* Na2GaAlO4 in #82: mBEEF (remark: doubtful) directional harmonic mean hole mass ⟨1/mh*⟩⁻¹ 3.241 m_0
* Li2TlPO4 in I-42m: r²SCAN (remark: doubtful) directional harmonic mean hole mass ⟨1/mh*⟩⁻¹ 0.909 m_0
* Sr2Hf2ZrO8 in C2/m: GGA-PBEsol directional harmonic mean hole mass ⟨1/mh*⟩⁻¹ 2.411 m_0, polycrystalline shear modulus in the Voigt-Reuss-Hill approximation 49.55 GPa, polycrystalline Young's modulus (Hill) 130.2 GPa, highest Γ-point phonon frequency of the simulation cell 641.9 cm⁻¹, energy relative to the composition-weighted average of Sr2Hf3O8 and Sr2Zr3O8 in their C2/m forms 2.256 meV per atom, Voigt-Reuss-Hill Poisson ratio ν_VRH 0.314
* Al2CS in P-4m2: LDA directional harmonic mean hole mass ⟨1/mh*⟩⁻¹ 0.457 m_0
* Li3Ag3Sb2O8 in #146: r²SCAN (remark: doubtful) directional harmonic mean hole mass ⟨1/mh*⟩⁻¹ 3.838 m_0
* MgZnIn4O8 in #160: GGA-PBEsol (remark: doubtful) directional harmonic mean hole mass ⟨1/mh*⟩⁻¹ 1.454 m_0
* Lu4N2O3 in #12: r²SCAN directional harmonic mean hole mass ⟨1/mh*⟩⁻¹ 2.278 m_0
* Rb2TiBr4Cl2 in #139: MS1 (remark: doubtful) directional harmonic mean hole mass ⟨1/mh*⟩⁻¹ 1.296 m_0
* AuAlS2 in #122: r²SCAN directional harmonic mean hole mass ⟨1/mh*⟩⁻¹ 0.765 m_0, highest Γ-point phonon frequency of the simulation cell 445.2 cm⁻¹
* YInS2 in R-3m: r²SCAN directional harmonic mean hole mass ⟨1/mh*⟩⁻¹ 0.313 m_0
* PbZn3Se3Te in #25: AM05+U (remark: doubtful) directional harmonic mean hole mass ⟨1/mh*⟩⁻¹ 0.795 m_0
* BeZnI3Br in #1: rVV10 (remark: doubtful) directional harmonic mean hole mass ⟨1/mh*⟩⁻¹ 1.088 m_0
* BeZnGe2N4 in #82: GGA-PBEsol directional harmonic mean hole mass ⟨1/mh*⟩⁻¹ 0.496 m_0, polycrystalline shear modulus in the Voigt-Reuss-Hill approximation 117.5 GPa, polycrystalline Young's modulus (Hill) 292.3 GPa, second-order elastic constant C11 282.2 GPa, second-order elastic constant C12 136.3 GPa
* CdZn4SSe4 in #119: WC directional harmonic mean hole mass ⟨1/mh*⟩⁻¹ 0.249 m_0
* ZnIn2S2Se2 in #5: r²SCAN directional harmonic mean hole mass ⟨1/mh*⟩⁻¹ 0.368 m_0
* Na2Ga2O2SSe in #6: TASK directional harmonic mean hole mass ⟨1/mh*⟩⁻¹ 0.708 m_0